DFT results

Nb2O5 (#2), Al_Nb defect, on 1 of 8 sublattice sites by DFT-PBEsol (remark: doubtful: it relaxed to a cell whose proportions differ from the given one's by over 8%) => net μ_spin per cell 2 Bohr magnetons, maximum site-projected spin moment 0.966 Bohr magnetons
ZrLi2F6 (#162), (11-20) surface, 10.0 Å slab by HISS (remark: doubtful: it includes the strain energy of another functional's geometry) => E_surf 0.73 J/m²
Pd5O8 (#216) by DFT-PBEsol => bulk modulus 129 GPa
ordered Ta1.5Nb0.5CN (#187), (11-20) surface, 7.4 Å slab by N12 => vacuum work function 3.93 eV
BiIn2O5 (#15) by DFT-r2SCAN (remark: doubtful: the cell's symmetry or starting geometry may have kept it from a lower structure) => average DOS within approximately ±0.4 eV of the Fermi level 0.254 states/eV per atom
NbHf3Sc2N6 (#12), P_N defect (site 1 of 2), on 1 of 18 sublattice sites by DFT-PBEsol => energy of substitution 3.53 eV
Pt2B (#194), Ni_Pt defect, on 1 of 16 sublattice sites by DFT-PBEsol => average DOS within approximately ±0.4 eV of the Fermi level 0.500 states/eV per atom
W3Nb (#225), (110) surface, 6.7 Å slab by DFT-HSE06 => average DOS within approximately ±0.2 eV of the Fermi level 0.807 states/eV per atom